Calculated properties

| crystal | space group | system | functional | remark | result |
|---|---|---|---|---|---|
| RuLiO3 | C2/m | - | PBEsol | - | ΔHf -1.36 eV per atom |
| ScAs | P63/mmc | substitutional titanium on the scandium site, 1 in 16 | r2SCAN | - | lattice parameter a 3.851 Å; lattice parameter c 12.87 Å; average distance from the dopant site to its 6 nearest neighbors 2.676 Å; volumetric strain based on volume per atom -1.243 % |
| TiPd2In | Fm-3m | (110) surface, 6.7 Å film | HISS+SOC | - | electron work function 4.38 eV |
| Ag6GeSO8 | I41/amd | substitutional molybdenum on the silver site (5-fold site), 1 in 12 | HSE06 | doubtful: the moment doesn't fit the electron count, so bands are partly filled on this k-mesh | computed HOMO-LUMO gap 0.000 eV; net spin magnetization integrated over the cell 1.75 μB; largest atomic spin magnetic moment 1.539 μB |
| Al2GaP2As | I-4m2 | substitutional lead on the aluminum site, 10% Pb | r2SCAN | - | net spin magnetization integrated over the cell 1 μB; largest atomic spin magnetic moment 0.136 μB |
| BiMnCsCl6 | P312 | - | PBEsol | - | lattice parameter a 6.828 Å; lattice parameter c 7.578 Å |
| Ru2HfGe | Fm-3m | substitutional aluminum on the germanium site, 1 in 8 | HSE06 | - | ΔE_sub -0.60 eV |
| MgSc2Hf | R-3m | (11-20) surface, 11.1 Å film | r2SCAN | - | density of states within about 0.2 eV of the Fermi energy 1.221 states/eV per atom |
| Fe2LaSi | R-3m | (11-20) slab, 6.1 Å film | PBEsol | - | computed band gap Eg 0.00 eV |
| SnZrS4 | Pmc21 | 2D form, 1 layer | HISS | - | conduction band minimum below the vacuum level 6.13 eV |
| Ta2Hf3S2Se8 | Cm | - | r2SCAN+D3(BJ) | - | mean interlayer distance 6.198 Å |
| Bi3Nd2SbO8I2 | I4mm | - | SevenNet-0 (machine-learned potential) | - | transverse sound velocity vt of the polycrystalline aggregate 1.759 km/s; Debye temperature from elastic constants 217.9 K |